a-InGaZnO4 at a low density of 5.53 g/cm³, O atom (bonded to 3 In at 2.03 to 2.09 Å), non-defective cell, melt-quench realization 8 by HSE06 on r2SCAN geometries (remark: such values missed their lab check; a learned potential made the glass) -> quadrupole coupling C_Q of ¹⁷O 4.77 MHz